DFT results

| formula | symmetry | theory | theoretical density [g/cm3] | E_compound − E_competing phases [meV atom⁻¹] | energy of cohesion [eV per atom] | total DOS at the Fermi energy [per eV per atom] |
|---|---|---|---|---|---|---|
| AuSbTe | P3m1 | r²SCAN+rVV10 | 9.79 | 35 | 3.12 | 0.37 |